Computed values

AsO4P (space group Pnma, orthorhombic), -3% biaxial strain in the (100) plane
functional: GLLB-SC
CBM effective mass: 1.28 m₀

CdHgAsI (space group R3m)
functional: LDA
volume: 31.6 A^3/atom